| formula | symmetry | system | theory | result |
|---|---|---|---|---|
| ZnAuCd2Ba | No. 107 | - | rev-vdW-DF2 | atomic volume 25.2 Å³ per atom |
| beta-SrCN2 | R-3m | at 8 GPa | HSE06 | calculated band gap 4.67 eV |
| ordered Sr0.5Ca0.5I2 | No. 10 | +1% biaxial strain in the (100) plane | HISS+SOC | calculated lowest direct band-gap energy E_dir 4.795 eV |
| BaLi2I4 | No. 12 | - | LC-ωPBE | wavenumber of the lowest-lying optical phonon at the Brillouin zone centre (negative if imaginary) 22.04 cm-1 |
| YB2 | No. 139 | - | OFR2 | formation enthalpy 0.24 eV per atom |
| RhRu2 | No. 187 | - | HSEsol | atomic volume 13.0 Å³ per atom |
| cuprite (Cu2O) | - | +3% shear strain between [110] and [001] | PBEsol | wavenumber of the lowest-lying optical phonon at the Brillouin zone centre (negative if imaginary) 66.26 cm-1 |
| AlRu2Mo | No. 123 | - | PET-OMAD-S (machine-learned potential) | C44 157.6 GPa; ν (Hill average) 0.298; longitudinal acoustic velocity (polycrystalline average) 6.439 km s⁻¹; polycrystalline shear wave velocity 3.454 km s⁻¹; Debye temperature from elastic constants 479.6 K |